Q: What does r²SCAN+rVV10 give for spinel MgSc2S4(110) deposited on cubic CdS(110)?
A: The W_sep is 0.63 J m⁻², the shortest interfacial contact distance is 2.58 Å and the dipole potential step across the interface is -0.01 eV.

Task: estimate the a dielectric-dependent hybrid + spin-orbit coupling result for PbSnO3/SrHf0.75Ti0.25O3 on PbSnO3(001) (remark: this method failed a lab check: barrier for electrons).
Answer: conduction band step from PbSnO3 to SrHf0.75Ti0.25O3 0.948 eV